First-principles data

Compound & Theory & Remark & Thermochemical threshold energy at 0 K [eV] \\
\hline
gas-phase ion-pair formation e⁻ + FeCpEt(CO) → FeCp(CO)⁺ + C2H5⁻ + e⁻ & ωB97M-V//ωB97X-D3(BJ) & not checked against measurements; a ground state's spin is unsure & 8.88 \\